Calculated properties

Compound; Space group; Method; Bulk modulus [GPa]
ZnCoFe4O8; F-43m, cubic; r2SCAN+U; 184
TiW3Fe4; Im-3m, cubic; r²SCAN; 180
Ti3Cr3Ge2Si; P-62m; r²SCAN; 128
CoMo2F12; P-1, triclinic; r2SCAN+U+rVV10; 23
NaBO2; R-3c; r²SCAN; 54
ErMnGa; Pnma, orthorhombic; r²SCAN; 77
RbBC8; Pm, monoclinic; r2SCAN+rVV10; 103
Ag2BiIO6; R-3, rhombohedral; r2SCAN+rVV10; 135
Mg2FeGaMo2O8; Pmma, orthorhombic; r2SCAN+U; 180
Ti7SiN8; Fm-3m, cubic; r²SCAN; 290
SrLa3Ni2N4; Amm2; GGA-PBEsol; 110
Ti5CrB9; Cmcm, orthorhombic; r²SCAN; 246
V2P; P-62m; r²SCAN; 221
Bi2Zn2Mn3In4Te8; C2; r2SCAN+rVV10; 36
NaMg5Ni2O8; R-3m; r2SCAN+U; 157
Co4NiRh; P-6, hexagonal; r²SCAN; 233